DFT results

| Formula | Method | Remark | Harmonic free energy of adsorption at 10 Pa (200 °C) [eV] | Harmonic free energy of adsorption at 10 Pa (300 °C) [eV] | Harmonic free energy of adsorption at 10 Pa (400 °C) [eV] |
|---|---|---|---|---|---|
| WOF4(ads) on W(110) | rev-vdW-DF2 | this method missed its lab check on binding energies | -1.52 | -1.24 | -0.97 |